Computed values

DFT-PBE run on Mo₂RuCuAl₈ in Pmm2, +2% biaxial strain in the (001) plane finished: density of states within about 0.4 eV of the Fermi level = 0.481 states/eV per atom
SCAN run on SnCSi₂O₈ in C2, -1.5% biaxial strain in the (001) plane finished: electron effective mass = 0.66 electron masses
DFT-PBE run on Zr₅CN₄ in C2/m, +1% biaxial strain in the (001) plane finished: volume = 12.6 Å³ per atom
HSE06@PBE run on ordered Ge₀.₅Si₂.₅N₄ in Pm, -1.5% biaxial strain in the (001) plane finished: calculated band gap = 5.72 eV